Simulation summary

When an O atom (bonded to 4 In; 3.61 Å from the defect) at an O vacancy holding two H (charge +2; as one H on metal and a hydroxyl; the missing O was bonded to 3 In; nearest metals In at 2.0 Å, In at 2.3 Å, In at 2.7 Å, Zn at 2.8 Å and In at 3.5 Å) in amorphous In-Zn oxide (In:Zn = 5:1) is calculated with LAK on r2SCAN geometries (remark: such values missed their lab check; a learned potential made the glass; the sign means little, as η is near 1), the NQCC C_Q for ¹⁷O is 2.79 MHz.